{"formula": "bare (100) face of TiN", "case": "surface Ti atom (bonded to 5 N, and to O of the adsorbate; 0.2 Å above the adsorbate-free surface's top heavy atom) beside intact adsorbed OH, coverage 0.86 per nm²", "xc": "r2SCAN+rVV10", "d_min(Ti–N) [Å]": 2.13, "Ti-N bond length (max) [Å]": 2.31, "Ti–O(ads) bond length [Å]": 1.86}